CdBe$_3$S$_3$Se (No. 156) was studied in PET-MAD-S 1.6+D3(BJ) (machine-learned potential), where its minimum optical phonon frequency ω$_{min}$ at the Γ point (imaginary modes negative) equals 49.73 1/cm.
Within r2SCAN+D3(BJ), B$_2$NP (No. 35) is found to have an enthalpy of formation of -0.3 eV atom⁻¹.
Li$_6$SiWTe$_8$ (No. 111) (-1.6% (001) biaxial strain) was studied in r2SCAN+rVV10, where its average volume per atom equals 33 A^3/atom.
GaAlNAs (P3m1) (-0.75% uniaxial strain along [0001]) was studied in PBE, where its density of states N(E) averaged over approximately E$_F$ ± 0.2 eV equals 0.104 states/eV per atom, its elastic strain energy equals 0.521 meV per atom and its uniaxial tensile stress (negative in compression) equals -1.368 GPa.